Calculations on FeCoPt$_2$ (Cmmm) with r²SCAN (remark: doubtful: it includes the strain energy of another functional's geometry) yield a formation energy of -0.2 eV per atom.
With PBEsol, we obtain for Fe$_7$Co$_5$Ni$_2$ (P2/m) (uniaxial strain ε = +1% along [001]) a longest distance from Ni to its first shell of neighbours of 2.767 Å and a mean transverse strain of -0.431 %.
With PW91, we obtain for Ba2PbHfO6 (Fm-3m) (on the lattice of Ba2PbTiO6) (remark: doubtful) a mean electron effective mass of 0.38 electron masses.
With HSE03, we obtain for ordered Ga$_{2.5}$Al$_{0.5}$N$_2$As (P3m1) a calculated band gap of 0.0 eV.
With PBEsol, we obtain for ordered Sc$_{0.5}$Al$_{0.5}$N (P4/mmm) (uniaxial strain ε = -2% along [100]) a volume of 10 Å³ per atom.
With PET-MAD-S 1.6+D3(BJ) (machine-learned potential), we obtain for YSbI$_6$ (R3) a volume of 42 Å³ per atom.
Calculations on MgCrO$_2$ (P4/mmm) with PBEsol (remark: not the ground state) yield a density of 4.488 g/cm³, a mean distance to the nearest neighbour of 1.996 Å, a lattice constant a of 3.752 Å, a lattice constant c of 2.846 Å and a mean distance from the Cr site to its 4 nearest neighbours of 1.876 Å.
With PBEsol, we obtain for iron(II) chloride (FeCl$_2$) (R$\bar{3}$m) a calculated band gap of 0.0 eV.
Calculations on Li2TaNbO6 (R3) (+2.4% uniaxial strain along [1-100]) with PET-OMAD-S (machine-learned potential) yield a volume of 11 Å³ per atom.
With PBEsol, we obtain for titanium orthosilicate (TiSiO$_4$) (P2$_1$) (remark: doubtful) a hole mass (harmonic mean over directions) of 1.787 m_e.
With PBEsol, we obtain for MnCoPtNi (Pmmm) a longest distance from Pt to its first shell of neighbours of 2.573 Å.
Calculations on face-centered cubic nickel with optB86b-vdW yield a net magnetic moment of 0.6 μB per atom. When it is measured, the saturation moment per atom is 0.61 μB (fcc, 0 K).
With PBEsol, we obtain for MnFeNi2P2 (Pmn21) (+2% biaxial strain in the (001) plane) a volume of 11 Å³ per atom.
With PBEsol, we obtain for Ti2CSi (Pmm2) a lattice constant a of 2.798 Å, a lattice constant b of 2.956 Å, a lattice constant c of 6.432 Å, a density of 4.241 g/cm³, a mean distance to the nearest neighbour of 2.263 Å and a shortest distance from Ti to its first shell of neighbours of 2.103 Å.
Calculations on La$_2$PbSnO$_6$ (R$\bar{3}$) (+2% (0001) biaxial strain) with PBEsol yield an energy relative to the unstrained cell of 10.03 meV/atom and a mean in-plane stress, positive in tension of 5.176 GPa.
Calculations on Ba$_4$PdO$_6$ (R$\bar{3}$c) with PBE (remark: doubtful) yield a mean electronic relative permittivity of 5.266 and a long-wavelength refractive index (mean over directions) of 2.295.
Calculations on LaLuO$_2$S (P3m1) with SevenNet-l3i5 (machine-learned potential) yield an elastic constant C44 of 13.22 GPa, a Poisson's ratio (Hill average) of 0.315, a longitudinal speed of sound in a polycrystal of 3.455 km/s, a transverse speed of sound in a polycrystal of 1.797 km/s and an elastic Debye temperature of 215.1 K.
With PBE, we obtain for Nb$_4$CN$_3$ (P3m1) (-1.5% (0001) biaxial strain) a strain normal to the (0001) plane of 1.166 %.
Calculations on MgZnF4 (Cmmm) with PBE yield a mean electronic relative permittivity of 2.218.
With LAK, we obtain for Al$_3$P$_2$As (Cm) (remark: doubtful: it includes the strain energy of another functional's geometry) an energy relative to the Imm2 order of 2.250 meV/atom.
Calculations on In$_3$NAsSb (P3m1) (pressurized to 0.5 GPa) with PBEsol yield a volume of 25 Å³ per atom.
Calculations on ThNi$_2$ (Fd$\bar{3}$m) with PBEsol (remark: without LO-TO splitting) yield a highest zone-center phonon frequency of 251 cm⁻¹.
With PW91, we obtain for Ag$_3$Cu$_3$Sn$_2$ (R3m) a density of states within about 0.2 eV of the Fermi level of 0.237 states/eV per atom.
Calculations on AlGaP2 (P-4m2) with PBE yield a static dielectric constant of 12.
Calculations on Eu$_2$Fe$_{17}$C$_3$ (R$\bar{3}$m) with PBE+U yield a net magnetic moment of 1.0 μB per atom.
Calculations on LaScB$_2$O$_6$ (R$\bar{3}$) with PBEsol yield a formation energy of -3.1 eV per atom.
Calculations on Li2PtGa (F-43m) with PBEsol yield an elastic constant C44 of 65.08 GPa and a Poisson's ratio (Hill average) of 0.327.
Calculations on rubidium auride (RbAu) (Pm$\bar{3}$m) (+2.25% (001) biaxial strain) with PBE yield an energy relative to the unstrained cell of 2.595 meV/atom and a mean in-plane stress, positive in tension of 0.521 GPa.
With PBEsol, we obtain for PbZrO2Se (P4/mmm) a lattice constant a of 4.138 Å, a lattice constant c of 5.425 Å, a density of 7.319 g/cm³, a mean distance to the nearest neighbour of 2.369 Å, a shortest distance from O to its first shell of neighbours of 2.069 Å and a longest distance from O to its first shell of neighbours of 2.069 Å.
With PBEsol, we obtain for Y$_2$BiO$_2$ (I4/mmm) (+0.75% (001) biaxial strain) a volume of 20 Å³ per atom.
With PBEsol, we obtain for Pb$_2$Hg$_3$S$_5$ (I$\bar{4}$m2) (-3% (001) biaxial strain, out-of-plane dimension fixed) a mean distance to the nearest neighbour of 2.581 Å, a shortest distance from Hg to its first shell of neighbours of 2.507 Å and a longest distance from Hg to its first shell of neighbours of 2.510 Å.
Calculations on ordered Hf$_{0.25}$Zr$_{0.5}$Ti$_{0.25}$O$_2$ (C222) (+3.6% (001) biaxial strain) with PW91 yield a volume of 14 Å³ per atom.